DFT results

compound & symmetry & system & theory & remark & result \\
\hline
KBiHf2O6 & Amm2 & -1.5% biaxial strain in the (100) plane & GGA-PBEsol & doubtful & energy relative to the unstrained cell 6.301 meV/atom \\
LiNbO3 & Pna21 & +2.4% biaxial strain in the (001) plane & RPBE & doubtful: it includes the strain energy of another functional's geometry & energy relative to the unstrained cell -4.811 meV/atom \\
ordered Hf$_{0.25}$Zr$_{0.75}$O$_{2}$ & P-4m2, tetragonal & +1.6% uniaxial strain parallel to [110] & r²SCAN & - & energy relative to the unstrained cell 3.727 meV/atom; uniaxial stress, positive in tension 6.965 GPa \\
Ag$_{2}$ZnO$_{2}$ & P2$_{1}$/c, monoclinic & -1% biaxial strain parallel to (100) & GGA-PBE & - & energy relative to the unstrained cell 1.053 meV/atom; mean in-plane stress, positive in tension -1.049 GPa \\
Si2CGe & P3m1 & +1.6% biaxial strain in the (11-20) plane, other dimensions held & PET-OMat-S (machine-learned potential) & - & energy relative to the unstrained cell 6.783 meV/atom; mean in-plane stress, positive in tension 4.225 GPa \\
ordered Sn$_{0.4}$Si$_{0.6}$ & Cm, monoclinic & +1% biaxial strain parallel to (001) & PET-OMat-S (machine-learned potential) & - & energy relative to the unstrained cell 1.818 meV/atom; mean in-plane stress, positive in tension 1.073 GPa \\
ordered Sb$_{2}$Se$_{0.5}$Te$_{2.5}$ & R-3m, rhombohedral & -0.75% biaxial strain parallel to (001) & PBE+D3(BJ) & - & energy relative to the unstrained cell 0.822 meV/atom; mean in-plane stress, positive in tension -0.567 GPa \\
NbAlN$_{2}$ & P-3m1, trigonal & -2.4% biaxial strain parallel to (0001) & MACE-MPA-0 (machine-learned potential) & - & energy relative to the unstrained cell 24.31 meV/atom; mean in-plane stress, positive in tension -17.36 GPa \\